{"formula": "TaMgB4", "sg": "P6/mmm", "xc": "DFT (r2SCAN)", "states at the Fermi level per eV per atom of its element (Ta 5d)": 0.72, "states at the Fermi level per eV per atom of its element (B 2p)": 0.16}
{"formula": "Ru4MnTa5", "sg": "P4/mmm", "xc": "DFT (r2SCAN)", "states at the Fermi level per eV per atom of its element (Ta 5d)": 0.72, "states at the Fermi level per eV per atom of its element (Mn 3d)": 0.35, "states at the Fermi level per eV per atom of its element (Ru 4d)": 0.72}